Ti5Ta [P-62m], -1.2% uniaxial strain parallel to [0001] / DFT (r2SCAN) / average DOS within approximately ±0.2 eV of the Fermi level 1.329 states/eV per atom / energy relative to the unstrained structure 1.285 meV atom⁻¹ / σ_uniaxial (tensile > 0) -2.134 GPa
TbOF [Cmme] / N12 / volume 12 A^3/atom
C6H18Cr2N12 [R-3] / r2SCAN+rVV10 / volume 10 A^3/atom
CaZr2Mo [P4/mmm] / PET-OMat-S (machine-learned potential) / elastic stiffness coefficient c44 17.60 GPa / Voigt-Reuss-Hill Poisson ratio ν_VRH 0.340 / longitudinal wave velocity of the polycrystalline aggregate 3.959 km s⁻¹ / aggregate shear-wave velocity V_S 1.951 km s⁻¹ / Debye temperature from elastic constants 222.7 K